Calculations on a (111) slab of cuprous oxide (space group Pn-3m) (10.0 Å thick film) with GGA-PBE yield an average nearest-neighbor distance ⟨dNN⟩ of 1.869 Å, a separation of the film's two opposite outermost atomic planes of 8.874 Å and a shortest interatomic distance of 1.842 Å.
Calculations on a (010) slab of yttrium tantalate (space group P2/c) (5.4 Å thick film) with LDA yield a surface energy per unit area of 0.89 J m-2.